compound; space group; system; method; absorber thickness for OD = 3 at λ = 193 nm [nm]; n (film, λ = 193 nm); 193 nm k value of the film
cubic LiPtIn₂; Fm3̄m, #225; gap: HSE06; r2SCAN, with independent particles; 50; 1.51; 2.18
orthorhombic LaAsO; Cmcm, #63; gap: HSE06; PBEsol, with independent particles; 57; 1.79; 1.87
CaRu4B4; P42/n; gap: HSE06; PBEsol, with independent particles; 54; 1.65; 1.99
rhombohedral WO₃; R3̄c, #167; gap: HSE06; r2SCAN with the gap of HSE06, with independent particles; 54; 1.48; 2.04
orthorhombic Ir₂GaGe; Pmn2₁, #31; gap: HSE06; PBEsol, with independent particles; 47; 2.17; 2.21
IrPdIn2; P4/mmm; gap: HSE06; r2SCAN, with independent particles; 47; 1.97; 2.24
HfTiPt4Zn2; P4/mmm; gap: HSE06; PBEsol, with independent particles; 49; 1.70; 2.19
orthorhombic TiWO₂; Pmn2₁, #31; gap: HSE06; r2SCAN, with independent particles; 59; 1.86; 1.79
LaRu2RhB2; Cmmm; gap: HSE06; r2SCAN, with independent particles; 52; 1.96; 2.02
trigonal Sc₂ZrRu₃; P3̄m1, #164; gap: HSE06; r2SCAN, with independent particles; 38; 1.06; 2.90
Ta4WPd3Se; P4/nmm; gap: HSE06; r2SCAN, with independent particles; 42; 1.61; 2.57
tetragonal Bi₂O₂Te; I4/mmm, #139; gap: HSE06; r2SCAN with the gap of HSE06, with independent particles; 54; 1.27; 2.06
orthorhombic LaIr₂B₂; Fddd, #70; gap: HSE06; r2SCAN, with independent particles; 58; 2.19; 1.81
Ca12Al8Sb15As; Pm; gap: HSE06; r2SCAN with the gap of HSE06, with independent particles; 53; 1.07; 2.10
monoclinic AgBi₈Cu₇O₈Se₂S₆; Pm, #6; gap: HSE06; r2SCAN+rVV10 with the gap of HSE06, with independent particles; 51; 2.57; 2.00
hexagonal TiWAs₂; P6̄m2, #187; gap: HSE06; PBEsol, with independent particles; 37; 1.95; 2.83
tetragonal Li₄CuAgSb₂; P4̄m2, #115; gap: HSE06; r2SCAN+rVV10 with the gap of HSE06, with independent particles; 52; 0.94; 2.16
tetragonal TaGeAs; P4/nmm, #129; gap: HSE06; r2SCAN, with independent particles; 34; 1.58; 3.14
ThIrSn; P-62m; gap: HSE06; r2SCAN, with independent particles; 42; 1.59; 2.56
Ta3Ge; P42/n; gap: HSE06; PBEsol, with independent particles; 43; 2.19; 2.42
cubic Lu₂RhIr; Fm3̄m, #225; gap: HSE06; r2SCAN, with independent particles; 51; 1.77; 2.11
orthorhombic Ba₂OSe; Pmmn, #59; gap: HSE06; r2SCAN+rVV10 with the gap of HSE06, with independent particles; 82; 2.21; 1.27
orthorhombic Bi₄WO₈Te; Pnc2, #30; gap: HSE06; r2SCAN with the gap of HSE06, with independent particles; 56; 1.94; 1.90
tetragonal BaLaIr₃Ge₅; P4mm, #99; gap: HSE06; r2SCAN, with independent particles; 51; 1.83; 2.08